Simulation summary

GeSb4Te4 in P-3m1 was studied in r2SCAN+rVV10, where its density equals 6.40 g/cm³, its energy above competing phases equals 23 meV/atom, its cohesive energy equals 2.88 eV/atom and its states at Fermi level equals 0.03 per eV per atom. Experiment gives GeSb4Te4 (trigonal) a density of 6.507 g/cm³ (calculated from X-ray cell).

Within r²SCAN, La2RuN3 in Immm is found to have a density of 7.50 g/cm³, an energy above competing phases of -31 meV/atom, a cohesive energy of 5.86 eV/atom and a states at Fermi level of 0.03 per eV per atom.

GeSi7O16 in Immm was studied in r²SCAN, where its density equals 4.55 g/cm³, its energy above competing phases equals 141 meV/atom and its cohesive energy equals 6.12 eV/atom.

MnZr2N3 in Immm was studied in r²SCAN, where its density equals 6.98 g/cm³, its energy above competing phases equals 70 meV/atom, its cohesive energy equals 6.28 eV/atom and its states at Fermi level equals 0.28 per eV per atom.

Within r²SCAN, Laves phase Ti2Ni3Si is found to have a density of 6.71 g/cm³, an energy above competing phases of 19 meV/atom, a cohesive energy of 5.30 eV/atom and a states at Fermi level of 0.86 per eV per atom.

Within r²SCAN, NdIO5 in C2/c is found to have a density of 5.67 g/cm³ and an energy above competing phases of 50 meV/atom.

Within GGA-PBEsol, Sr5Sn2Bi in I4/mcm is found to have a density of 5.05 g/cm³, an energy above competing phases of -3 meV/atom and a states at Fermi level of 0.36 per eV per atom.

ScZrNi2Sn2 in R3m was studied in r2SCAN+rVV10, where its density equals 7.16 g/cm³, its energy above competing phases equals 16 meV/atom, its cohesive energy equals 5.20 eV/atom and its states at Fermi level equals 0.59 per eV per atom.

Within r²SCAN, Zr2O in P312 is found to have a density of 6.86 g/cm³, an energy above competing phases of 28 meV/atom, a cohesive energy of 6.70 eV/atom and a states at Fermi level of 0.39 per eV per atom.

Bi2S6O21 in P-1 was studied in r²SCAN, where its density equals 4.01 g/cm³, its energy above competing phases equals -37 meV/atom and its cohesive energy equals 4.19 eV/atom.

MnP-type PtGe in Pnma was studied in r²SCAN, where its density equals 13.53 g/cm³, its energy above competing phases equals -32 meV/atom, its cohesive energy equals 5.24 eV/atom and its states at Fermi level equals 0.24 per eV per atom.

BaAg2Zn3 in P6/mmm was studied in r²SCAN, where its density equals 7.22 g/cm³, its energy above competing phases equals 70 meV/atom, its cohesive energy equals 2.20 eV/atom and its states at Fermi level equals 0.48 per eV per atom.

Within r2SCAN+rVV10, Pb27Ti2MoO33 in P1 is found to have a density of 9.18 g/cm³, an energy above competing phases of 22 meV/atom, a cohesive energy of 4.58 eV/atom and a states at Fermi level of 0.09 per eV per atom.

Within r2SCAN+rVV10, La4PtSe3 in R-3m is found to have a density of 7.25 g/cm³, an energy above competing phases of 30 meV/atom, a cohesive energy of 5.88 eV/atom and a states at Fermi level of 0.67 per eV per atom.

Within r2SCAN+rVV10, BiHgO3 in R3 is found to have a density of 10.38 g/cm³, an energy above competing phases of 80 meV/atom and a cohesive energy of 3.17 eV/atom.

Within r2SCAN+D4, Zr2TaTe6 in C2/m is found to have a density of 6.93 g/cm³, an energy above competing phases of 29 meV/atom and a states at Fermi level of 0.40 per eV per atom.